Computed values

1. alpha-TeI (space group P-1), two-dimensional (2D) nanosheet, 2-layer: LDA theoretical band gap 0.48 eV [measured: bulk TeI (α, P-1): optical gap 1.32 eV (single crystal, 300 K, allowed transition, optical absorption)]
2. hexagonal MgMn6AlGa2As3 (space group P-6m2): PBE theoretical band gap 0.00 eV
3. cubic KBH4 (space group F-43m): r2SCAN theoretical band gap 6.56 eV
4. tetragonal CaCo2As2 (space group I4/mmm), (101) facet, 7.5 Å slab: PBE theoretical band gap 0.00 eV
5. hexagonal ZrTi2C (space group P63/mmc), (11-20) facet, 4.5 Å slab: PW91 theoretical band gap 0.00 eV
6. alpha-quartz SiO2 (space group P3221): HSE06 theoretical band gap 7.67 eV [measured: band gap 9.0 eV (quartz, approximate)]
7. TiCoSi4 (space group Amm2), (010) surface, 3.5 Å film: r2SCAN theoretical band gap 0.00 eV
8. GeHf2N4 (space group P21/m): PBE theoretical band gap 1.62 eV
9. monoclinic ordered In0.5GaAl0.5O3 (space group Cm): HSE06 theoretical band gap 3.88 eV
10. orthorhombic Mg3RuC4 (space group Immm), (100) facet, 5.1 Å slab: PBEsol theoretical band gap 0.00 eV
11. B2NP (space group R3m), (11-20) surface, 5.8 Å film: HSE06 theoretical band gap 2.03 eV
12. hexagonal Cr2CO (space group P-6m2), (11-20) facet, 8.2 Å slab: PBE (remark: doubtful) theoretical band gap 0.00 eV